| formula | symmetry | system | theory | ionisation energy [eV] |
|---|---|---|---|---|
| Li9BiSb2 (001) | Immm | 6.9 Å thick film | TASK | 3.98 |